DFT results

With DFT-HSE06, we obtain for a complex of F replacing O and C replacing O in monoclinic zirconia (charge 0, spin 1/2, on the O site with 4 Zr at a mean 2.21 Å and the O site with 3 Zr at a mean 2.09 Å, about C1 symmetry, nucleus: Zr with 5 O at 2.09 to 2.17 Å, 1 F at 2.22 Å and 1 C at 2.24 Å, 2.24 Å from the atom with the most spin) (remark: this charge is never the stable one) a f component of the site's PAW-sphere spin magnetisation of 0.001 electrons.